At the DFT (r2SCAN) level, 6H-perovskite Ba3LuRu2O9 shows a Ba-projected mean phonon frequency of 94 cm^-1, a Lu-projected mean phonon frequency of 145 cm^-1, a Ru-projected mean phonon frequency of 267 cm^-1 and an O-projected mean phonon frequency of 385 cm^-1.

According to DFT (r2SCAN), Ca10(PO4)6S (P-3) has a Ca-projected mean phonon frequency of 207 cm^-1, a P-projected mean phonon frequency of 645 cm^-1, an O-projected mean phonon frequency of 494 cm^-1 and a S-projected mean phonon frequency of 208 cm^-1.

At the DFT (r2SCAN) level, Ti2CdC MAX phase shows a Ti-projected mean phonon frequency of 269 cm^-1, a Cd-projected mean phonon frequency of 96 cm^-1 and a C-projected mean phonon frequency of 585 cm^-1.

At the r²SCAN+rVV10 level, InS (P6_3/mmc) shows an In-projected mean phonon frequency of 119 cm^-1 and a S-projected mean phonon frequency of 247 cm^-1.

According to DFT (r2SCAN), Sc11Ru4 (Fm-3m) has a Sc-projected mean phonon frequency of 185 cm^-1 and a Ru-projected mean phonon frequency of 119 cm^-1.

According to DFT (r2SCAN), CaO2 (C2/c) has a Ca-projected mean phonon frequency of 234 cm^-1 and an O-projected mean phonon frequency of 386 cm^-1.

According to r²SCAN+rVV10, AlSe (P63/mmc) has an Al-projected mean phonon frequency of 291 cm^-1 and a Se-projected mean phonon frequency of 144 cm^-1.

According to r²SCAN+rVV10, K2NaBP2 (C2/m) has a K-projected mean phonon frequency of 104 cm^-1, a Na-projected mean phonon frequency of 159 cm^-1, a B-projected mean phonon frequency of 565 cm^-1 and a P-projected mean phonon frequency of 223 cm^-1.

According to r²SCAN+rVV10, Mg3BiSb (P2_1/m) has a Mg-projected mean phonon frequency of 202 cm^-1, a Bi-projected mean phonon frequency of 68 cm^-1 and a Sb-projected mean phonon frequency of 100 cm^-1.

At the r²SCAN+rVV10 level, K2SiP2 (Ibam) shows a K-projected mean phonon frequency of 112 cm^-1, a Si-projected mean phonon frequency of 345 cm^-1 and a P-projected mean phonon frequency of 245 cm^-1.

At the DFT (r2SCAN) level, Ca2TiSnSi2O10 (P-1) shows a Ca-projected mean phonon frequency of 197 cm^-1, a Ti-projected mean phonon frequency of 319 cm^-1, a Sn-projected mean phonon frequency of 218 cm^-1, a Si-projected mean phonon frequency of 581 cm^-1 and an O-projected mean phonon frequency of 481 cm^-1.

According to DFT (r2SCAN), CdSO4·H2O (P2_1/c) has a Cd-projected mean phonon frequency of 117 cm^-1, a H-projected mean phonon frequency of 1699 cm^-1, a S-projected mean phonon frequency of 677 cm^-1 and an O-projected mean phonon frequency of 488 cm^-1.

According to DFT (r2SCAN), Pb2CdTeO6 (C2/c) has a Pb-projected mean phonon frequency of 75 cm^-1, a Cd-projected mean phonon frequency of 127 cm^-1, a Te-projected mean phonon frequency of 248 cm^-1 and an O-projected mean phonon frequency of 386 cm^-1.

According to r²SCAN+rVV10, NaBaP (P-62m) has a Na-projected mean phonon frequency of 159 cm^-1, a Ba-projected mean phonon frequency of 82 cm^-1 and a P-projected mean phonon frequency of 183 cm^-1.

According to r²SCAN+rVV10, ordered Ba0.5Ca0.5As (P-6m2) has a Ba-projected mean phonon frequency of 87 cm^-1, a Ca-projected mean phonon frequency of 179 cm^-1 and an As-projected mean phonon frequency of 131 cm^-1.

At the DFT (r2SCAN) level, CdSiP2 (I-42d) shows a Cd-projected mean phonon frequency of 101 cm^-1, a Si-projected mean phonon frequency of 350 cm^-1 and a P-projected mean phonon frequency of 303 cm^-1.

According to DFT (r2SCAN), bradleyite (Na3Mg(CO3)(PO4)) has a Na-projected mean phonon frequency of 187 cm^-1, a Mg-projected mean phonon frequency of 325 cm^-1, a C-projected mean phonon frequency of 1013 cm^-1, a P-projected mean phonon frequency of 651 cm^-1 and an O-projected mean phonon frequency of 500 cm^-1.

At the r²SCAN+rVV10 level, C4H6CdClN2O4P (P-1) shows a Cl-projected mean phonon frequency of 160 cm^-1.

At the DFT (r2SCAN) level, Na14Cd2O9 (P-3) shows a Na-projected mean phonon frequency of 206 cm^-1, a Cd-projected mean phonon frequency of 129 cm^-1 and an O-projected mean phonon frequency of 320 cm^-1.

According to DFT (r2SCAN), MgZr3N (Pm-3m) has a Mg-projected mean phonon frequency of 251 cm^-1, a Zr-projected mean phonon frequency of 155 cm^-1 and a N-projected mean phonon frequency of 471 cm^-1.

According to DFT (r2SCAN), ordered Cd0.5Zn0.5Se0.5S0.5 (P3m1) has a Cd-projected mean phonon frequency of 101 cm^-1, a Zn-projected mean phonon frequency of 141 cm^-1, a Se-projected mean phonon frequency of 153 cm^-1 and a S-projected mean phonon frequency of 260 cm^-1.

At the DFT (r2SCAN) level, AgBiSCl2 (Cmcm) shows an Ag-projected mean phonon frequency of 68 cm^-1, a Bi-projected mean phonon frequency of 73 cm^-1, a S-projected mean phonon frequency of 250 cm^-1 and a Cl-projected mean phonon frequency of 142 cm^-1.

At the r²SCAN+rVV10 level, ordered Ga0.5Al0.5Te (P-6m2) shows a Ga-projected mean phonon frequency of 162 cm^-1, an Al-projected mean phonon frequency of 271 cm^-1 and a Te-projected mean phonon frequency of 103 cm^-1.

At the r²SCAN+U level, Ca2CoNbO6 (P2_1/c) shows a Ca-projected mean phonon frequency of 208 cm^-1, a Co-projected mean phonon frequency of 333 cm^-1, a Nb-projected mean phonon frequency of 263 cm^-1 and an O-projected mean phonon frequency of 444 cm^-1.

According to DFT (r2SCAN), Hf5ZnSb3 (P63/mcm) has a Hf-projected mean phonon frequency of 115 cm^-1, a Zn-projected mean phonon frequency of 181 cm^-1 and a Sb-projected mean phonon frequency of 144 cm^-1.

According to r²SCAN+rVV10, Pt2GeO6 (C2/m) has a Pt-projected mean phonon frequency of 210 cm^-1, a Ge-projected mean phonon frequency of 258 cm^-1 and an O-projected mean phonon frequency of 529 cm^-1.

At the r²SCAN+rVV10 level, BiMnSe2Br (Pnma) shows a Bi-projected mean phonon frequency of 76 cm^-1, a Mn-projected mean phonon frequency of 131 cm^-1, a Se-projected mean phonon frequency of 139 cm^-1 and a Br-projected mean phonon frequency of 96 cm^-1.

At the DFT (r2SCAN) level, Nb3Ga2 (P4/mbm) shows a Nb-projected mean phonon frequency of 183 cm^-1 and a Ga-projected mean phonon frequency of 212 cm^-1.

According to r²SCAN+U, CoCr2O4 spinel has a Co-projected mean phonon frequency of 214 cm^-1, a Cr-projected mean phonon frequency of 332 cm^-1 and an O-projected mean phonon frequency of 492 cm^-1.

At the r²SCAN+U level, LaNiTeO6 (C2) shows a La-projected mean phonon frequency of 118 cm^-1, a Ni-projected mean phonon frequency of 302 cm^-1, a Te-projected mean phonon frequency of 252 cm^-1 and an O-projected mean phonon frequency of 445 cm^-1.

According to DFT (r2SCAN), ZnS (P3m1) has a Zn-projected mean phonon frequency of 151 cm^-1 and a S-projected mean phonon frequency of 278 cm^-1.

At the DFT (r2SCAN) level, Cr2AlC (R3m) shows a Cr-projected mean phonon frequency of 274 cm^-1, an Al-projected mean phonon frequency of 277 cm^-1 and a C-projected mean phonon frequency of 606 cm^-1.